Computed values

[ωB97M-V/SMD//B3LYP-D4] the first transition state in the aqueous cleavage of the Ti-O bond of Ti(OH)F2-OTi(OH)3 (a cluster model of TiO2) by F⁻, 3 further explicit waters, etchant at 1 mol/L, a path on which the metal first binds the new group; at this point: Ti-F forms and H transfer: Ti-O Wiberg bond order (bond to the leaving group) = 0.59, intrinsic atomic orbital charge on the central Ti = 1.46 e, intrinsic atomic orbital charge on the leaving O = -0.75 e